{"formula": "indium gallium zinc oxide (InGaZnO4)", "sg": "No. 10", "case": "gallium-zinc pair (Ga_Zn–Zn_Ga), ordered cations, spin moment of 1 μB in the +1 charge state and 0 μB in the 0 charge state, with the 0 state in a metastable geometry", "xc": "r2SCAN + one-dimensional multiphonon theory with HSE06 coupling", "remark": "one charge would lose its carrier to a band; from an extrapolated curve; such values missed their lab check badly, and real capture can be far faster", "hole-capture cross section of the 0 charge state at 300 K, direct multiphonon process [cm²]": 2.7e-18}
{"formula": "diamond cubic Si", "sg": "Fd-3m", "case": "Te on Si's site next to interstitial C, net spin 0 μB at charge +2 and 1 μB at charge +1", "xc": "r2SCAN + one-dimensional multiphonon theory with HSE06 coupling", "remark": "the carrier changes its orbital on the way; such values missed their lab check badly, and real capture can be far faster", "hole-capture cross section of the +1 charge state at 300 K, direct multiphonon process [cm²]": 3.1e-21}
{"formula": "ordered Hf0.5Zr0.5O2", "sg": "No. 7", "case": "silver at the hafnium position (Ag_Hf), M_tot = 0 μ_B at q = -1, M_tot = 1 μ_B at q = -2", "xc": "HSE06 + one-dimensional multiphonon theory", "remark": "the host also self-traps holes; other routes probably dominate; depends on where the coupling is taken; such values missed their lab check badly, and real capture can be far faster", "hole-capture cross section of the -2 charge state at 300 K, direct multiphonon process [cm²]": 4e-17, "hole-capture cross section of the -2 charge state at 150 K, direct multiphonon process [cm²]": 4.2e-17, "hole-capture cross section of the -2 charge state at 450 K, direct multiphonon process [cm²]": 5.4e-17, "nonradiative hole capture coefficient at 300 K, direct multiphonon emission, for a centre initially in charge state -2 [cm³/s]": 3e-10, "activation energy of the hole capture cross section near 300 K for charge state -2 [eV]": 0.01}
{"formula": "4H-SiC", "case": "silicon-hydrogen pair (Si_C–H_i), hexagonal C site, spin moment 0 μB in charge state +1 and 1 μB in charge state 0, metastable in charge state +1", "xc": "HISS + one-dimensional multiphonon theory with HSE06 coupling", "remark": "one charge is never the lowest (negative U); one vibration describes it poorly; from an extrapolated curve; near or past the s-wave limit, so it only shows fast capture; such values missed their lab check badly, and real capture can be far faster", "direct multiphonon electron capture cross-section at 300 K, charge state +1 [cm²]": 2.9e-13}